Calculated properties

[rVV10] InAt3 in C2/m, sheet, 2 layers: conduction-band effective mass = 0.77 m_0
[PBEsol] Ba2Cu3O5 (barium copper oxide) in C2/m: electronic density of states near the Fermi level (within about 0.4 eV) = 0.347 states/eV per atom
[r2SCAN] BaCd2 in Imma, Rb substituting for Ba, 1 in 8: electronic density of states near the Fermi level (within about 0.4 eV) = 0.715 states/eV per atom
[PBEsol] intermetallic Mg2La8In in C2/m: bulk modulus K = 34 GPa
[PBEsol] magnesium metagermanate ilmenite: E_f = -2.22 eV/atom [lab value: MgGeO3 (phase not stated): formation enthalpy -1208.3 kJ/mol (298 K)]
[LDA] In6SSe8 in Cm, neutral vacant indium site (site 2 of 6), 45-atom simulation cell, with respect to the elemental phases (remark: doubtful: it includes the strain energy of another functional's geometry): defect formation enthalpy ΔH_f = 3.26 eV
[r2SCAN] tetragonal double perovskite strontium zinc tungstate, (100)-oriented surface, film 8.3 angstroms in thickness: surface energy γ = 1.26 J/m²
[HSE06] RhPd4Ni4, (100) film, about 8 Å thick (on the ordered crystal's own axes), with Co for the outermost Ni: WF = 4.50 eV